Calculated properties

Compound; Case; Functional; Remark; Distance from C to its nearest bonded O neighbour [angstrom]; Maximum bond distance r_max(C–O) [angstrom]; Interatomic distance between bonded C atoms [angstrom]; Vertical offset Δz from the highest non-H atom of the pre-adsorption surface [angstrom]
amorphous HfO₂ surface with OH at an areal density of 6.7 nm⁻²; "C atom (in C2F3O2; bonded to 2 O and C) of reacted CF3COOH (split into C2F3O2 (on Hf) and H (on O)), 0.84 nm⁻² coverage"; r2SCAN+rVV10; "one small patch, and a learned potential made the glass; other products may be lower"; 1.25; 1.26; 1.54; -0.5
Ru(0001) with a quarter monolayer of atomic oxygen adsorbed at hcp hollows in a (2×2) arrangement; C atom (bonded to 2 O and C) of intact adsorbed CF3COOH, 0.99 nm⁻² coverage; r2SCAN+rVV10; -; 1.23; 1.29; 1.54; 2.0
bare α-Al2O3(0001); "C atom (in C3H5O2; bonded to 2 O and C) of reacted EtCOOH (split into C3H5O2 (on Al) and H (on O)), coverage 0.73 per nm²"; r2SCAN+rVV10; other products may be lower; 1.24; 1.30; 1.50; 2.9
clean TiN(100); C atom (bonded to 2 O and C) of intact adsorbed acetic acid, 0.86 nm⁻² coverage; r2SCAN+rVV10; -; 1.24; 1.31; 1.49; 3.0